{"formula": "amorphous In-Ga-Zn oxide (In:Ga:Zn = 3:1:2)", "case": "O atom (bonded to 3 In and 1 Ga; to 1 In, 1 Ga and 1 Zn without the defect; 3.98 Å from the defect) at interstitial H (charge -1; as H on metal; nearest metals Zn at 1.7 Å, In at 1.9 Å, Ga at 2.4 Å, Zn at 3.2 Å and In at 3.3 Å)", "xc": "DFT (r2SCAN)", "remark": "such values missed their lab check; a learned potential made the glass; usually not the lowest form at this charge", "¹⁷O NMR quadrupolar coupling parameter C_Q [MHz]": 2.17, "electric-field-gradient (EFG) asymmetry η": 0.48}
{"formula": "amorphous multicomponent oxide with In, Ga and Zn cations in a mole ratio of 1:1:4", "case": "O atom (bonded to 1 In, 1 Ga and 1 Zn at 1.83 to 2.14 Å), defect-free, quenched sample 3", "xc": "r²SCAN with semicore states", "remark": "such values missed their lab check; a learned potential made the glass", "¹⁷O NMR quadrupolar coupling parameter C_Q [MHz]": 5.18}
{"formula": "amorphous multicomponent oxide with In, Ga and Zn cations in a mole ratio of 1:2:1", "case": "O atom (bonded to 3 Ga; 3.73 Å from the defect) at interstitial H (charge -1; as a hydroxyl; nearest metals Ga at 2.3 Å, In at 2.4 Å, Ga at 2.6 Å, Zn at 2.6 Å and In at 2.6 Å)", "xc": "LAK on r²SCAN geometries", "remark": "such values missed their lab check; a learned potential made the glass; metals trap two of the electrons, and in HSE06 such forms are almost never as stable as charge +1; includes a lasting rearrangement of the glass", "¹⁷O NMR quadrupolar coupling parameter C_Q [MHz]": 4.92}
{"formula": "amorphous multicomponent oxide with In, Ga and Zn cations in a mole ratio of 1:3:6", "case": "O atom (bonded to 2 Ga and 2 Zn at 1.88 to 2.19 Å), defect-free, quenched sample 3", "xc": "HSE06 on r²SCAN geometries", "remark": "such values missed their lab check; a learned potential made the glass", "¹⁷O NMR quadrupolar coupling parameter C_Q [MHz]": 2.01}
{"formula": "amorphous InGaZnO4", "case": "O atom (bonded to 2 In and 2 Ga at 1.82 to 2.61 Å), defect-free, quenched sample 7", "xc": "HSE06 on r²SCAN geometries", "remark": "such values missed their lab check; a learned potential made the glass", "¹⁷O NMR quadrupolar coupling parameter C_Q [MHz]": 3.47}
{"formula": "amorphous Ga-Zn-O with Ga:Zn = 1:1", "case": "O atom (bonded to 2 Ga and 1 Zn; 3.91 Å from the defect) at interstitial H (charge -1; as H on metal; nearest metals Ga at 1.6 Å, Ga at 2.2 Å, Ga at 3.0 Å, Zn at 3.1 Å and Zn at 3.3 Å)", "xc": "LAK on r²SCAN geometries", "remark": "such values missed their lab check; a learned potential made the glass; usually not the lowest form at this charge", "¹⁷O NMR quadrupolar coupling parameter C_Q [MHz]": 4.43}
{"formula": "amorphous In-Zn-O with In:Zn = 1:1", "case": "O atom (bonded to 2 In and 1 Zn; 3.22 Å from the defect) at an O vacancy (charge +2; the missing O was bonded to 2 In and 2 Zn; nearest metals Zn at 2.1 Å, In at 2.3 Å, In at 2.5 Å, Zn at 3.0 Å and Zn at 3.1 Å)", "xc": "HSE06 on r²SCAN geometries", "remark": "such values missed their lab check; a learned potential made the glass", "¹⁷O NMR quadrupolar coupling parameter C_Q [MHz]": 4.84}
{"formula": "amorphous Ga2O3", "case": "O atom (bonded to 3 Ga; 3.10 Å from the defect) at an O vacancy (charge 0; the missing O was bonded to 3 Ga; nearest metals Ga at 1.5 Å, Ga at 1.7 Å, Ga at 2.2 Å, Ga at 3.3 Å and Ga at 3.5 Å)", "xc": "LAK on r²SCAN geometries", "remark": "such values missed their lab check; a learned potential made the glass", "¹⁷O NMR quadrupolar coupling parameter C_Q [MHz]": 5.35}